First-principles data

Calculations on a Ga atom (bonded to 4 O at 1.82 to 1.91 Å) in amorphous InGaZnO4 cooled from the melt at 270 K/ps (no defects, quench #1) with LAK on r2SCAN geometries (remark: such values missed their lab check; a learned potential made the glass) yield a quadrupole interaction constant C_Q of the ⁷¹Ga nucleus of 18.4 MHz.